Calculations on Cd2KSb2 [I4/mmm] with r2SCAN+rVV10 yield a net moment of 0.00 μB per atom. With HSE06+D3, we obtain for Ga2GeTe [I-42d] a net moment of 0.00 μB per atom.